Simulation summary

Within LDA, tetragonal BrF$_{4}$I$_{3}$Pb$_{4}$ (I4mm, tetragonal) (remark: doubtful: it includes the strain energy of another functional's geometry) is found to have a formation energy of -1.77 eV/atom. Within r2SCAN+SOC, CaRuIrAs2 (I-4m2) is found to have a density of states within about 0.2 eV of the Fermi energy of 0.357 states/eV per atom.